We ran DFT-PBEsol on the neutral O self-interstitial (O_i) in trigonal Ti6NO2 (P-31m, no. 162) (27-atom host supercell, chemical potentials taken from the elemental phases) and found that its energy of formation is -4.86 eV.
When Pd on the Ir site (Pd_Ir) (4-fold site) in tetragonal Mg2MnIr5B2 (P4/mbm, no. 127) (sublattice concentration 1/20) is calculated with DFT-PBEsol (remark: not the ground state), the density of states N(E) averaged over approximately E_F ± 0.4 eV is 0.372 states/eV per atom, the electron spin polarization in an energy window around E_F is 37.51 %, the total magnetic moment per cell is 11.94 μ_B and the highest spin magnetic moment among all atomic sites is 2.926 μ_B.
When W on the Si site (W_Si) in hexagonal Hf5Si3 (P63/mcm, no. 193) (sublattice concentration 1/12) is calculated with DFT-PBEsol, the substitutional energy is 3.32 eV.
We ran HSE12s on a slab model of the (100) surface of BaPtGa3 (slab thickness of about 11 Å) and found that its density of states N(E) averaged over approximately E_F ± 0.2 eV is 0.540 states/eV per atom.
We ran HSE06+D3 on HfSn2PtSe8 (Cm) and found that its cell volume per atom is 25.4 Å3/atom.
We ran DFT-r2SCAN on tetragonal Nb5WMn4 (P4/mmm, no. 123) (remark: doubtful: the reference from which the result counts may be unsound) and found that its ΔE_f is 0.03 eV atom⁻¹.
We ran DFT-r2SCAN on a neutral N interstitial (N_i) in cubic V2CrMn (Fm-3m, no. 225) (32-site supercell) and found that its maximum host-atom displacement is 0.310 angstrom.
We ran HSE06@PBE on monoclinic AgBi2S3Cl (P21/m, no. 11) and found that its computed band-gap energy is 1.38 eV.
When triclinic BaAg2VSe3S (P1, no. 1) is calculated with SevenNet-l3i5 (machine-learned potential) (remark: doubtful: it relaxed to a cell whose proportions differ from the given one's by over 8%), the bulk elastic modulus is 25 GPa.
We ran DFT-r2SCAN on a neutral N vacancy defect (Vac_N) (next to 4 Sc and 2 Ti) in rhombohedral Sc5Ti3N8 (R-3m, no. 166) (32-atom host supercell, chemical potentials taken from the elemental phases) and found that its energy of formation is 4.18 eV.
When triclinic BaAg2GeSeTe3 (P1, no. 1) is calculated with DFT-HSE06 (remark: doubtful), the computed max. energy gap near E_F is 0.691 eV.
We ran DFT-PBEsol on Se on the S site (Se_S) in trigonal CdZn2STe2 (P3m1, no. 156) (sublattice concentration 1/9) and found that its computed max. energy gap near E_F is 0.659 eV and its computed energy gap between occupied and unoccupied states is 0.659 eV.
When orthorhombic ordered Cd0.2Zn0.8S0.4Se0.6 (Imm2, no. 44) is calculated with PET-OMat-S (machine-learned potential), the cell volume per atom is 23.4 Å3/atom.
We ran DFT-r2SCAN on a (100)-oriented surface of tetragonal MgMnGe (P4/nmm, no. 129) (slab thickness = 5.7 Å) and found that its computed band-gap energy is 0.00 eV.
When the (10-10) surface of Sc3Pd2In3 (P-62m) (19.2 Å film) is calculated with r²SCAN+rVV10+SOC, the density of states N(E) averaged over approximately E_F ± 0.2 eV is 0.652 states/eV per atom.
When a (001)-oriented surface of orthorhombic Nb3Ru (Cmcm, no. 63) (slab thickness = 4.5 Å) is calculated with DFT-HSE06, the density of states N(E) averaged over approximately E_F ± 0.2 eV is 0.696 states/eV per atom.